Simulation summary

| formula | space group | case | theory | remark | result |
|---|---|---|---|---|---|
| ordered Sn$_{0.5}$Ge$_{0.5}$ | P-4m2 | $\mathrm{V_{Ge}}$[0] (next to 4 Sn), 32-atom simulation cell | r2SCAN | - | density of states within about 0.4 eV of the Fermi level 0.207 states/eV per atom |
| yttrium gold silicide YAuSi | P6$_{3}$mc | (11-20)-oriented surface, film 8.5 angstroms in thickness | MVS | - | work function 3.9 eV |
| intermetallic Nb$_{8}$Pd | I4/mmm | $\mathrm{V_{Nb}}$[0] (8-fold site), 27-atom simulation cell | r2SCAN | - | density of states within about 0.4 eV of the Fermi level 0.954 states/eV per atom |
| strontium silver zinc silicide SrAgZnSi$_{2}$ | I-4m2 | (100)-oriented surface, film 6.4 angstroms in thickness | HSE03 | doubtful: it includes the strain energy of another functional's geometry | surface energy 1.0 J/m2 |
| V2CoPd | P4/mmm | (110) surface, 5.5 Å film | HSE12s | - | work function 4.3 eV |
| intermetallic Ag$_{6}$Au | Fmmm | - | BEEF-vdW | - | density of states within about 0.4 eV of the Fermi level 0.264 states/eV per atom |
| hafnium vanadium sulfide Hf$_{3}$VS$_{8}$ | P2/m | $\mathrm{v_{Hf}}$[0] (site 3 of 3), 24-atom simulation cell | rVV10 | - | density of states within about 0.4 eV of the Fermi level 0.364 states/eV per atom; spin polarisation near the Fermi level -22.51 %; net spin moment of the cell 1.655 μB; largest spin moment on one atom 0.374 μB |
| MoCoNi | P3m1 | (11-20) surface, 3.9 Å film | TM | - | density of states within about 0.2 eV of the Fermi level 1.136 states/eV per atom; spin polarisation near the Fermi level -38.43 %; largest spin moment on one atom 1.610 μB |
| ScTiP | P4/nmm | neutral N interstitial, 48-atom cell, from the pure elements | SCAN+rVV10 | doubtful: it includes the strain energy of another functional's geometry | defect formation energy -2.1 eV |
| rubidium lithium telluride RbLiTe | P4/nmm | $\mathrm{Ba_{Rb}}$, 1 out of 16 | PBEsol | doubtful | net spin moment of the cell 0.250 μB; largest spin moment on one atom 0.060 μB |
| Al$_{3}$Ga$_{3}$PAs$_{5}$ | P1 | $\mathrm{Al_{i}}$[0], 24-atom simulation cell | HSE06 | - | calculated widest gap near the Fermi level 0.720 eV; calculated gap between filled and empty levels 0.000 eV |
| silver gallium selenide AgGa$_{2}$Se$_{4}$ | P-42m | $\mathrm{Cu_{Ag}}$, 1 out of 4 | r2SCAN+SOC | - | density of states within about 0.4 eV of the Fermi level 0.430 states/eV per atom |